Calculated properties

compound; method; interfacial energy [J m⁻²]
IrSi/Si(100) stack, with segregated Er; DFT (r2SCAN); 0.82